DFT results

A Zn atom (bonded to 4 O and 1 H; to 4 O without the defect; 1.78 Å from the defect) at interstitial H (charge -1; as H on metal; nearest metals Ga at 1.7 Å, Zn at 1.8 Å, Ga at 2.5 Å, In at 2.9 Å and In at 3.2 Å) in InGaZnO4 (amorphous, quench rate = 3 K/ps) was studied in HSE06 on r²SCAN geometries (remark: such values missed their lab check; a learned potential made the glass; usually not the lowest form at this charge), where its ⁶⁷Zn NQCC (C_Q) equals 23.2 MHz.